{"compound": "α-Al₂O₃", "space_group": "R3̄c, #167", "system": "Ge_Al-Zr_Al associate, charge -2, atom: Ge with 3 O at 2.03 to 2.04 Å and 1 Al at 2.48 Å, part of the defect", "method": "r2SCAN ΔSCF", "remark": "such values missed their lab check", "Ge 2p core-level binding energy shift relative to substitutional Ge on the Al site in charge state +1 [eV]": -5.04, "Ge 2p BE shift due to initial-state effects, relative to the Ge-on-Al defect at q = +1 [eV]": -4.31, "final-state contribution to the Ge 2p core-level shift relative to Ge on the Al site in charge state +1 [eV]": -0.73}
{"compound": "monoclinic ZrO₂", "system": "Li_Zr defect, charge -2, spin 1/2, about C1 symmetry, nucleus: Zr with 7 O at 2.05 to 2.25 Å, 2.23 Å from the atom with the most spin", "method": "HSE", "remark": "this charge is never the stable one; the isotropic part is numerically unsure by about 3 MHz; the isotropic part lacks core polarization", "A(⁹¹Zr) principal value (smallest in magnitude) [MHz]": 9.85, "⁹¹Zr principal hyperfine coupling constant of intermediate magnitude [MHz]": 10.4, "largest-magnitude principal value of the ⁹¹Zr hyperfine tensor [MHz]": 11.8}
{"compound": "monoclinic Ga₂O₃", "system": "Ca_Ga-v_O associate, 4 O around the Ga site (mean 1.84 Å) and 3 Ga around the O site (mean 1.91 Å), M = 2 μ_B for charge +3, 1 μ_B for charge +2", "method": "HSE", "remark": "from an extrapolated curve; such values missed their lab check", "reorganization energy in charge state +3, from the optimized geometry of charge state +2 [eV]": 1.16, "Huang–Rhys factor in charge state +3, starting from the geometry of charge state +2": 31}
{"compound": "In-Ga-Zn oxide (amorphous, 2:1:3 metal atomic ratio)", "system": "O atom (bonded to 2 In and 2 Zn; 3.16 Å from the defect) at interstitial H (charge -1; as a hydroxyl; nearest metals Zn at 2.4 Å, Ga at 2.4 Å, Zn at 2.4 Å, Zn at 2.7 Å and Ga at 3.1 Å)", "method": "r²SCAN", "remark": "not checked against measurements; a learned potential made the glass; it may ionize in a larger cell; metals trap two of the electrons, and in HSE06 such forms are almost never as stable as charge +1; without the cell's charged background, about 0.2 eV higher per unit of positive charge; with the core hole its sign may differ", "initial-state O 1s core-level binding energy shift relative to the O average in the defect-free film [eV]": 0.20, "change in the atom's initial-state O 1s binding energy on introducing the defect [eV]": 0.10}